DFT results

Compound; System; Theory; Remark; Deformation energy of the surface [eV]; Deformation energy of the adsorbate [eV]; Interaction energy of the deformed adsorbate and surface [eV]; Nonlocal dispersion term of the adsorption energy [eV]
ZrCp(NMe2)3 adsorbed on amorphous Al2O3 with 7.2 OH per nm²; adsorbed as the whole molecule, 0.45 per square nanometre; r2SCAN+rVV10; "one small patch, and a learned potential made the glass; the surface is metastable, as it has a lower form; at best metastable, as a reacted form is lower in r2SCAN+rVV10; a bond of the surface opens"; 1.20; 1.15; -3.96; -0.78